Calculated properties

ordered Ge$_{0.25}$Si$_{0.75}$O$_2$ in C2, No. 5; MACE-MPA-0 (machine-learned potential); atomic volume 15.7 Å^3/atom